| formula | symmetry | functional | result |
|---|---|---|---|
| 3R-NbS2 | - | r²SCAN+rVV10 | mh* (ab plane) 2.8 mₑ; effective hole mass along the crystallographic c axis 9.1 mₑ |
| rhombohedral Br6LiNaSn2 | R3 | r²SCAN+rVV10 | mh* (ab plane) 0.99 mₑ; effective hole mass along the crystallographic c axis 1.5 mₑ |
| monoclinic CeS4Tl2Y | P2/m | r²SCAN+rVV10 | effective hole mass parallel to b 19 mₑ |
| monoclinic C10H9NO | P21 | r²SCAN+rVV10 | effective hole mass parallel to b 4.3 mₑ; hole effective mass mh* at 19° from [001] 20 mₑ; effective mass of holes at 19° to the bc-plane normal 31 mₑ |
| triclinic Bi6CaO20P4 | P-1 | DFT (r2SCAN) | hole effective mass at 16° from the c* axis 3.0 mₑ; hole effective mass at 15° from the a axis 5.7 mₑ; mh* (15° from b*) 6.9 mₑ |
| tetragonal CeCu2NpO2S2 | P4mm | DFT (r2SCAN) | mh* (ab plane) 14 mₑ |
| monoclinic FeO12Pu3Tl2 | C2/m | DFT (r2SCAN) | mh* at 17° from [101] 3.2 mₑ; effective hole mass parallel to b 5.0 mₑ; mh* at 15° from [10−1] 9.9 mₑ |
| orthorhombic CuH4Li3 | Pmn21 | DFT (r2SCAN) | effective hole mass along the crystallographic c axis 0.55 mₑ; effective hole mass parallel to b 2.2 mₑ; effective mass of holes in the a direction 3.3 mₑ |
| trigonal F6LiMgW | P-31c | r²SCAN+U | mh* (ab plane) 12 mₑ |
| triclinic Bi4O11Ta2 | P-1 | DFT (r2SCAN) | hole mass mh at 11° off the b-axis 2.5 mₑ; mh* at 17° from [1−11] 8.9 mₑ; effective mass of holes at 25° to the bc-plane normal 14 mₑ |
| tetragonal CaCuMg30O32 | P4/mmm | DFT (r2SCAN) | mh* (ab plane) 30 mₑ |
| Cr2O2ClF | Pmm2 | r²SCAN+U+rVV10 | effective hole mass parallel to b 0.60 mₑ; effective mass of holes in the a direction 3.2 mₑ; effective hole mass along the crystallographic c axis 29 mₑ |